compound & symmetry & case & functional & remark & result \\
\hline
NdH₂O₂Cl & P2₁/m & (010)-oriented surface, 5.7 Å film & PBEsol+U+SOC & - & maximum atom-resolved spin moment 2.808 μ_B; maximum absolute local orbital moment 2.036 μ_B \\
Ba3In4Ge2 & C2/m & neutral In interstitial, 27-atom cell & DFT-PBEsol & - & D(E) averaged from about 0.4 eV below to about 0.4 eV above E$_{F}$ 0.438 states/eV per atom \\
tetragonal RhFeBaP$_{2}$ (100) & I$\bar{4}$m2 & 7.7 Å slab & DFT-r2SCAN & - & WF 3.7 eV \\
cubic magnesium oxide & Fm$\bar{3}$m & Ga$_{Mg}$, 3.7% Ga doping & DFT-HSE06 & doubtful & net spin magnetic moment per cell 1 μ_B; maximum atom-resolved spin moment 0.422 μ_B \\
Zr3Pd2Al & P4/mmm & Y substituting for Zr (next to 4 Al, 4 Pd and 4 Zr), 1 in 12 & DFT-r2SCAN & - & D(E) averaged from about 0.4 eV below to about 0.4 eV above E$_{F}$ 0.871 states/eV per atom \\
trigonal Zn$_{2}$Rh$_{3}$Zr (10$\bar{1}$0) & P$\bar{3}$m1 & 3.8 Å slab & DFT-r2SCAN & - & surface energy 2.1 J/m2 \\
Rh$_{2}$Ir & - & (001) thin film, approx. thickness 11 Å, Pt instead of the outermost Ir & DFT-r2SCAN & - & D(E) averaged from about 0.2 eV below to about 0.2 eV above E$_{F}$ 1.265 states/eV per atom \\
orthorhombic In$_{5}$Au$_{3}$Sb (010) & Imm2 & 13.9 Å slab & DFT-PBEsol & - & theoretical bandgap energy 0.0 eV \\